First-principles data

compound	space group	method	result
Ti2Fe5AlB2	P4/mbm	r2SCAN	electrons per atom (filled shells, B 2p) 2.7; band centre from the Fermi level (filled shells, B 2p) -4.19 eV
Nd3N2SeBr	Pnma	r2SCAN+rVV10	electrons per atom (filled shells, Br 4p) 5.4; band centre from the valence band top (filled shells, Br 4p) -4.36 eV
KSmP2S7	P21/c	r2SCAN	electrons per atom (filled shells, K 3p) 6.0; band centre from the valence band top (filled shells, K 3p) -12.87 eV; electrons per atom (filled shells, Sm 5d) 1.8; electrons per atom (filled shells, P 3p) 2.8; electrons per atom (filled shells, S 3p) 4.6; band centre from the valence band top (filled shells, S 3p) -2.07 eV
NH4PdCl3	P-4m2, #115	r2SCAN	electrons per atom (filled shells, Cl 3p) 5.5; band centre from the valence band top (filled shells, Cl 3p) -2.85 eV
Ba4YRu3O12	Cm, #8	r2SCAN	electrons per atom (filled shells, O 2p) 5.0; band centre from the valence band top (filled shells, O 2p) -3.66 eV
Cs2In6Ge3Te14	P-3m1	r2SCAN+rVV10	electrons per atom (filled shells, Cs 5p) 6.0; band centre from the valence band top (filled shells, Cs 5p) -8.66 eV; electrons per atom (filled shells, In 5s) 1.1; band centre from the valence band top (filled shells, In 5s) -5.97 eV; electrons per atom (filled shells, In 5p) 1.8; electrons per atom (filled shells, Ge 4s) 1.6
CaY2BiO6	R3, #146	r2SCAN	electrons per atom (filled shells, O 2p) 5.0; band centre from the valence band top (filled shells, O 2p) -2.51 eV
NbCo4Zn	F-43m, #216	r2SCAN	electrons per atom (filled shells, Nb 4d) 4.5; band centre from the Fermi level (filled shells, Nb 4d) -3.00 eV; electrons per atom (filled shells, Co 3d) 7.8; band centre from the Fermi level (filled shells, Co 3d) -2.83 eV; electrons per atom (filled shells, Zn 3d) 9.9; band centre from the Fermi level (filled shells, Zn 3d) -7.54 eV